DFT results

the reaction cyclo[CH(CH3)CH2CH2CH2CH2]* → cyclo[C(CH3)CH2CH2CH2CH2]* + H* on Ir(100) was studied in RPBE//rev-vdW-DF2, where its transition-state energy relative to the gas-phase reactant equals 1.22 eV. Within optB88-vdW//rev-vdW-DF2, the dissociation of adsorbed SiH(CH₃)₃ into adsorbed Si(CH₃)₃ and H on Cl-precovered Ru(0001) (5.9 Cl atoms per nm²) (1.02 nm² cell) (remark: the same calculation in rev-vdW-DF2 missed its lab check on clean surfaces' barriers; any barrier to entering the layer is left out) is found to have a transition-state energy relative to the gas-phase reactant of -0.52 eV. the reaction Mo((CH3)3CN)2(N(CH3)2)2* → Mo((CH3)3CN)(N(CH3)2)2* + (CH3)3CN* on Si-terminated tetragonal MoSi2(112) precovered with 19.4 Mo per nm² (1.65 nm² cell) was studied in rev-vdW-DF2 (remark: this method missed its lab check on clean surfaces' barriers; only an estimate, as no saddle converged), where its transition-state energy relative to the gas-phase reactant equals -5.77 eV. Within rev-vdW-DF2, N₂H₄* dissociation to 2 NH₂* on Mo(110) pre-covered with 5.3 Cl atoms/nm² (1.12 nm² cell) (remark: this method missed its lab check on clean surfaces' barriers; the layer rearranges into a higher form than its reference, and a lower one may exist; any barrier to entering the layer is left out) is found to have a transition-state energy relative to the gas-phase reactant of -1.19 eV. Within RPBE//rev-vdW-DF2, AlI₃* → AlI₂* + I* on Al₃Ta(110), Al-terminated, 8.6 CH₃O nm⁻² precoverage (1.4 nm² cell) (remark: the layer has a lower arrangement that the search missed; the surface itself rearranges; only an estimate, as no saddle converged) is found to have a transition-state energy relative to the gas-phase reactant of 1.83 eV. Within RPBE//rev-vdW-DF2, the reaction HCOOH* → HCO* + OH* on Rh(111) precovered with 2.5 Me-amd per nm² (1.57 nm² cell, Me-amd: N,N'-dimethylacetamidinate) (remark: the barrier may be too high, as the path starts above the reactants' lowest state; any barrier to entering the layer is left out) is found to have a transition-state energy relative to the gas-phase reactant of 0.99 eV. the reaction Ni(acac)2* → Ni(acac)* + acac* on Ni/Si-terminated NiSi(111) precovered with 5.2 Cl per nm² (1.54 nm² cell, acac: acetylacetonate) was studied in r2SCAN+rVV10//rev-vdW-DF2 (remark: the same calculation in rev-vdW-DF2 missed its lab check on clean surfaces' barriers; the layer rearranges into a higher form than its reference, and a lower one may exist; the search may have missed a lower arrangement of the layer; a lower path may have been missed; any barrier to entering the layer is left out; the saddle is mainly another motion than the bond's breaking; DFT didn't follow the whole path), where its transition-state energy relative to the gas-phase reactant equals -1.18 eV. Within rev-vdW-DF2, the reaction SiH3CH3* → SiH2CH3* + H* on Si-terminated IrSi(011) (axes b < a < c) precovered with 4.4 PF3 per nm² (1.57 nm² cell) (remark: this method missed its lab check on clean surfaces' barriers; any barrier to entering the layer is left out) is found to have a transition-state energy relative to the gas-phase reactant of -0.08 eV. SiH₃N(CH₃)₂(ads) → N(CH₃)₂(ads) + SiH₃(ads) on Si-terminated TiSi₂(111) (C54 phase) precovered with 8.8×10¹⁴ Br atoms/cm² (1.36 nm² cell) was studied in optB88-vdW//rev-vdW-DF2 (remark: the same calculation in rev-vdW-DF2 missed its lab check on clean surfaces' barriers; the layer has a lower arrangement that the search missed; the surface itself rearranges; the layer rearranges into a higher form than its reference, and a lower one may exist; the search may have missed a lower arrangement of the layer; may include a further rebuilding of the surface; the layer is metastable; only an estimate, as no saddle converged), where its transition-state energy relative to the gas-phase reactant equals 1.74 eV. Within r2SCAN+rVV10//rev-vdW-DF2, the reaction EtCpH* → (EtCp)* + H* on Si-terminated NiSi2(111) precovered with 13.0 Si per nm² (1.15 nm² cell, EtCpH: 1-ethylcyclopentadiene) (remark: the same calculation in rev-vdW-DF2 missed its lab check on clean surfaces' barriers; the barrier may be too high, as the path starts above the reactants' lowest state; the surface itself rearranges) is found to have a transition-state energy relative to the gas-phase reactant of -0.18 eV and a ΔΔE_TS (covered − clean, each vs. gas phase) of 0.34 eV. the reaction AlCl3* → AlCl2* + Cl* on Al/Ni-terminated NiAl(110) precovered with 2.4 dmap per nm² (1.64 nm² cell, dmap: 1-dimethylamino-2-propoxide) was studied in r2SCAN+rVV10//rev-vdW-DF2 (remark: the same calculation in rev-vdW-DF2 missed its lab check on clean surfaces' barriers; the layer has a lower arrangement that the search missed; the saddle has no imaginary mode on a rigid slab; the layer rearranges into a higher form than its reference, and a lower one may exist; any barrier to entering the layer is left out), where its transition-state energy relative to the gas-phase reactant equals -2.14 eV. *SiH₃CH₃ decomposition to *CH₃ + *SiH₃ over the Si-terminated (10-12) facet of NbSi₂ already covered by 16.9 Nb adatoms per nm² (1.53 nm² cell) was studied in rev-vdW-DF2 (remark: this method missed its lab check on clean surfaces' barriers; the surface itself rearranges; the layer rearranges into a lower form than its reference; the layer is metastable; only an estimate, as no saddle converged), where its transition-state energy relative to the gas-phase reactant equals -1.81 eV.